compound  space group  case  functional  result
intermetallic Au2Zn2In  P4/mbm, tetragonal  (100) surface plane, 3.9 Å thick film  r2SCAN+SOC  surface energy γ 0.91 J/m^2
In2Al2AsSb3  P3m1  (11-20) surface, 4.4 Å film  DFT-HSE06  calculated E_g^dir 2.231 eV